First-principles data

According to RPBE at r2SCAN's lattice, a Be-on-Si substitution next to a H interstitial defect in 4H-SiC in P6₃mc, hexagonal (4H polytype, charge -1, nearly C3v symmetry, local vibrational mode: the 3rd highest of 4, in a phonon gap) (remark: its lab check passed, but had no case like this) has a harmonic vibrational wavenumber of 671 cm-1.
According to PBEsol ΔSCF on r2SCAN+rVV10 geometries, amorphous Ta2O5 with 4.7 OH per nm² (remark: its lab check passed, but had no case like this; one small patch, and a learned potential made the glass; the surface is metastable, as it has a lower form) has an O 1s core ionization energy at an interior site around 6 Å deep (from the vacuum level, calibrated to one experimental peak) of 535.34 eV.
At the r²SCAN level, an O atom (bonded to 1 Ga and 2 Zn; 3.61 Å from the defect) at an O vacancy holding two H (charge +2; as one H on metal and a hydroxyl; the missing O was bonded to 1 In, 1 Ga and 1 Zn; nearest metals Ga at 1.6 Å, Zn at 2.0 Å, Zn at 3.0 Å, In at 3.0 Å and In at 3.6 Å) in reduced-density amorphous InGaZnO₄ (ρ = 5.24 g cm⁻³) (remark: such values missed their lab check; a learned potential made the glass; the sign means little, as η is near 1) shows a NQCC C_Q for ¹⁷O of 4.59 MHz and a ηQ of 0.92.
According to r2SCAN+rVV10, rocksalt MgO with 2 Mg replaced by Be in a supercell of 16 formula units (one quasi-random cell, (111) film clamped to the lattice of TiN, space group P1, pseudocubic axes a ≤ b ≤ c) (remark: not checked against measurements) has an a-axis length of 4.193 Å, a lattice parameter b of 4.194 Å, a c lattice parameter of 4.216 Å, a formula unit volume Vfu of 18.53 Å³ and a maximum angular distortion of the unit cell from 90° of 1.3 °.
At the r2SCAN+rVV10 level, polar orthorhombic HfO₂ (space group 29) with cation-site In at 18.8% and compensating O vacancies on 4.69% of the O sublattice (stress-free, one quasi-random Hf26In6O61 cell) (remark: not checked against measurements) shows a cell length a of 5.199 Å, a lattice constant b of 5.059 Å and a c-axis lattice constant of 5.090 Å.
At the rev-vdW-DF2 on r2SCAN+rVV10 geometries level, Cs/h-BN (one Cs atom, pristine unsupported monolayer) (remark: not checked against measurements) shows a through-sheet diffusion barrier from where the atom lands of 13.16 eV.
According to ωB97X-D3(BJ), gaseous TiCl3(NH3)⁺ (singlet, cation of: amminetrichlorotitanium) has a center-to-ligand Ti-Cl separation of 2.119 Å, a R_Ti–N of 2.109 Å, a Cl-Ti-Cl bond angle of 114 ° and an angle Cl-Ti-N of 104 °.
According to transition-state theory on HSE06-D3(BJ)//r2SCAN+rVV10, the reaction H* + H* → H2(g) (recombinative desorption) at two bonded surface atoms (Al-H and N-H) on otherwise bare AlN(112̄0) (1.07 nm² cell) (remark: r2SCAN+rVV10 missed its lab check on barriers) has a log10[k(1100 °C)/s⁻¹] of 7.6, a log10[k(1350 °C)/s⁻¹] of 8.4 and a log10[k(1600 °C)/s⁻¹] of 9.0.
According to CCSD(T)//PBE0-D3(BJ), the gas-phase reaction Rh(EtCp)(C2H4)2 + NH3 → Rh(NH2)(C2H4)2 + EtCpH (remark: not checked against measurements) has a reaction enthalpy ΔHr at T = 298 K of 221.1 kJ/mol.
At the r2SCAN+rVV10//rev-vdW-DF2 level, dissociation of adsorbed SiH₂Cl₂ into SiH₂Cl* and Cl* on Si-terminated t-WSi₂(112) (tetragonal) (remark: the same calculation in rev-vdW-DF2 missed its lab check) shows an Ea from the adsorbed reactant of 0.58 eV and a saddle-point energy with respect to the gaseous reactant of 0.19 eV.
According to r2SCAN+rVV10, the etch step ClF3(g) → Cl (on 3 Mo) + 3 F (each on 3 Mo) (ClF3 breaking its Cl-F bond) on bare Mo(110) surface (1.12 nm² cell) (remark: not checked against measurements) has a reaction energy from the separated reactants to the product of -13.61 eV.
According to GGA-PBEsol, polar orthorhombic Hf₀.₅Zr₀.₅O₂ (space group 29) with cation-site Dy at 18.8% and compensating O vacancies on 4.69% of the O sublattice (stress-free, one quasi-random Hf13Zr13Dy6O61 cell, single domain, axis 1 the long one and 3 along the polarization as counted from fluorite) (remark: not checked against measurements; the polar phase is strongly distorted; a more distorted form of the stress-free polar phase is lower; uncertain, as one strain is very soft; functionals disagree widely) has a d33 of -0.9 pm/V.
At the transition-state theory on rev-vdW-DF2//r2SCAN+rVV10 level, the reaction O-H* + Ru(acac)2(CO)2 → O-Ru(acac)(CO)2* + Hacac (Ru(acac)2(CO)2 = bis(acetylacetonato)dicarbonylruthenium) on amorphous MoO₃ with 4.1 OH/nm² (model of the native oxide on Mo) (1.46 nm² cell, gas at 10 Pa) (remark: this method missed its lab check on sticking probabilities; an upper limit; from a constrained structure, not a true saddle; one patch of a glass that a learned potential made; with estimated vibrations) shows a log₁₀ of the net reaction rate per surface site (s⁻¹) at 150 °C, side reactions ignored of -2.5, a log₁₀ of the net reaction rate per surface site (s⁻¹) at 250 °C, side reactions ignored of -3.0, a log₁₀ of the net reaction rate per surface site (s⁻¹) at 350 °C, side reactions ignored of -3.2 and a log₁₀ of the net reaction rate per surface site (s⁻¹) at 450 °C, side reactions ignored of -3.4.
At the LAK + Boltzmann transport with a constant mean free path level, Nb3Sb in Pm-3n (r2SCAN structure) (remark: the same calculation in r2SCAN missed its lab check; the mean Hall coefficient's sign depends on the scattering that is assumed) shows an initial slope dρ_H/dB of the ordinary Hall resistivity at 295 K (negative if electron-like) of 7.69 ×10⁻¹⁰ m³/C.
According to CCSD(T)//ωB97X-D3(BJ), the gas-phase DEA channel IrBr(CO)₃ + e⁻ → IrBr(CO)₂⁻ + CO (remark: not checked against measurements) has a thermodynamic threshold (T = 0 K) of -0.70 eV.
According to r²SCAN, P21/c HfO₂ with 6.25% of the cations replaced by Al, charge-balanced by O vacancies at 1.56% site concentration (clamped to the polar phase's (001) plane at +1% biaxial strain, in its own lowest orientation, one quasi-random Hf30Al2O63 cell) (remark: not checked against measurements) has a relative energy with respect to the ferroelectric Pca2_1 film of -59.1 meV per formula unit.
According to scalar-relativistic r2SCAN, a single gas-phase pair of neutral Zr and Te atoms (lowest electronic state found, spin-unrestricted) has an expectation value of the total spin-squared operator S² at r = 1.4 Å of 2.52, an expectation value of the total spin-squared operator S² at r = 1.5 Å of 6.02, an expectation value of the total spin-squared operator S² at r = 1.6 Å of 6.02, an expectation value of the total spin-squared operator S² at r = 1.8 Å of 2.01, an expectation value of the total spin-squared operator S² at r = 2 Å of 2.01 and an expectation value of the total spin-squared operator S² at r = 2.2 Å of 2.02.
According to HSE06-D3//r2SCAN+rVV10, HfF₄ adsorbed on amorphous SiO₂ with 4.1 F per nm² (coverage 0.69 per nm², intact) (remark: not checked against measurements; one small patch, and a learned potential made the glass; the surface is metastable, as it has a lower form) has an adsorption energy (negative if bound) of -0.53 eV.
According to rev-vdW-DF2//r2SCAN+rVV10, the reaction HCl(g) → Cl(surface) + 1/2 H2(g) on palladium (110) surface, bare before adsorption, with 2.3 × 10¹⁴ Cl atoms/cm² adsorbed (0.86 nm² cell) (remark: r2SCAN+rVV10 missed its lab check; its electronic state is in doubt; r2SCAN+rVV10's magnetism here may be an artefact) has an average reaction energy from zero to this coverage of -1.08 eV.
At the r²SCAN level, polar orthorhombic Hf₀.₅Zr₀.₅O₂ (space group 29) with cation-site Al at 6.25% and compensating O vacancies on 1.56% of the O sublattice ((001) film at -2% biaxial strain, one quasi-random Hf15Zr15Al2O63 cell) (remark: not checked against measurements) shows an average clamped static dielectric constant of 24.3, an out-of-plane static relative permittivity of the film, strain-clamped of 29.5, a mean optical dielectric constant of 4.79, a static relative permittivity εr along the long axis a at constant strain of 20.0, an εb at fixed strain (static) of 23.4 and a static dielectric tensor component ε33 at fixed strain, with 3 along the polar axis c of 29.5.
According to B2GP-PLYP-D3(BJ)//ωB97X-D3(BJ), the gas-phase ion-pair formation e⁻ + BMe2(OMe) → BMe2⁺ + OCH3⁻ + e⁻ (remark: not checked against measurements) has a thermodynamic threshold (T = 0 K) of 10.30 eV.
According to r2SCAN-D4//ωB97M-V, the gas-phase reaction ZnI2 + H2O → ZnI(OH) + HI (remark: not checked against measurements; the saddle lies below the separated products; the barrier from the reactants' complex may be much higher) has a one-step enthalpic barrier at 298 K, measured from the isolated reactants of 74.4 kJ/mol.
According to B2GP-PLYP-D3(BJ)//ωB97X-D3(BJ), the gas-phase ion-pair formation e⁻ + iPrOH → CH3CHOH⁺ + CH3⁻ + e⁻ (parent molecule: isopropanol) (remark: not checked against measurements) has a thermodynamic threshold (T = 0 K) of 10.28 eV.
At the rev-vdW-DF2//PBE0-D3(BJ) level, the gas-phase reaction cyclo[CH2CH2CH2CH2CH2CH2] → cyclo[CH2CH2CH2CH2CHCH] + H2 (remark: not checked against measurements) shows a reaction enthalpy ΔrH at T = 298 K of 108.0 kJ/mol.
According to GGA-PBEsol, the band of the rock of CH3 bonded to Si (the highest in wavenumber of 3 such; 3 modes per cell) at the reacting site after the step Si-H* + SiMe3(NMe2) → Si-SiMe3* + HNMe2 on H-saturated Si(100)-2×1 (two H per dimer, one on each Si) (1.2 nm² cell) (remark: the product may have lower forms) has a mean harmonic wavenumber weighted by IR intensity of 817 cm-1.
According to rev-vdW-DF2, Co₃B in Pnma, orthorhombic (remark: not checked against measurements) has a formation free energy at 200 °C including harmonic vibrational contributions of -0.193 eV/atom, a formation free energy at 300 °C including harmonic vibrational contributions of -0.195 eV/atom and a formation free energy at 400 °C including harmonic vibrational contributions of -0.196 eV/atom.
At the r2SCAN ΔSCF level, Cl on O's site in MgO in Fm-3m (charge +1, atom: Mg with 5 O at 1.94 to 2.12 Å and 1 Cl at 2.32 Å, 2.3 Å from the defect) (remark: such values missed their lab check, which had only other elements; the frozen core may make Mg's shifts 10 to 20% too large) shows a change in magnesium 2p binding energy from its perfect-crystal value of 0.67 eV, an initial-state component of the magnesium 2p XPS chemical shift, referenced to the defect-free host of 0.75 eV and a ΔEB(Mg 2p) due to final-state effects (vs. the pristine host) of -0.08 eV.
At the ωB97M-V//ωB97X-D3(BJ) level, the gas-phase dissociative electron attachment e⁻ + SiCl2(py) → SiCl(py) + Cl⁻ (py: pyridine) (remark: not checked against measurements) shows a thermodynamic threshold (T = 0 K) of 0.59 eV.
At the detailed balance with unit sticking on rev-vdW-DF2 level, AlF3 adsorbed on Rh(211) (remark: this method missed its lab check on binding energies) shows a log10 of the desorption rate constant in s⁻¹ at 200 °C of -1.5, a log10 of the desorption rate constant in s⁻¹ at 300 °C of 1.5 and a log10 of the desorption rate constant in s⁻¹ at 400 °C of 3.6.
At the ωB97X-D3(BJ) level, gaseous MoF2(NH2)⁺ (triplet, cation of: amidodifluoromolybdenum) shows a Mo Hirshfeld charge of 1.12 e, a Hirshfeld charge q(F) per atom of -0.16 e, a net Hirshfeld charge on the amido (NH2) group of 0.19 e, a Hirshfeld Nα − Nβ for the Mo atom of 1.89, a Hirshfeld spin on each F of 0.09 and a Hirshfeld spin density on the amido ligand of -0.07.
According to ωB97M-V/SMD//B3LYP-D4, the aqueous cleavage of the Ga-As bond of Ga(OH)2(H2O)-AsH2 (a cluster model of GaAs) by water (1 further explicit water, in pure water, hydrolysis) (remark: this method missed its lab check; the metal has fewer neighbors than in many solids, so may react far more easily than its film; the metal may hold too few waters; ωB97M-V's barriers on metals are below measured ones) has a gas-phase electronic contribution to ΔG‡ at 25 °C of 20.0 kJ/mol, a continuum solvation contribution to the Gibbs energy of activation at 25 °C of 25.7 kJ/mol, a zero-point vibrational energy (ZPVE) contribution to the Gibbs energy of activation at 25 °C of -4.4 kJ/mol, a thermal enthalpy correction to ΔG‡ (excluding ZPE) at 25 °C of -5.0 kJ/mol and an entropic barrier −TΔS‡ at 25 °C of 47.0 kJ/mol.
At the RPBE//rev-vdW-DF2 level, the reaction CHCHC* → CHC* + CH* on Ir(111) (remark: not checked against measurements) shows a ΔEr (each adsorbed species calculated separately) of 0.01 eV.